Simulation summary

Crystal	Symmetry	System	Functional	Result
CoPt2Zr	P4/mmm	-	PBEsol+DMFT	largest screened d-shell local moment in the paramagnetic phase 0.596 μ_B; largest instantaneous d-shell moment m_inst 1.531 μ_B
TiPdZn2	F-43m	(110) surface, 10.8 Å film	r2SCAN	surface energy γ 1.64 J/m2
Hf4ZnInN2	P-6m2	-	PBEsol	DOS near EF (about ±0.4 eV) 0.325 states/eV per atom
ordered Ba0.5Sr0.5SeO4	R-3	-	DD-RSH-CAM	theoretical width of the largest electronic gap close to EF 8.993 eV; theoretical gap between the highest occupied and lowest unoccupied levels 8.993 eV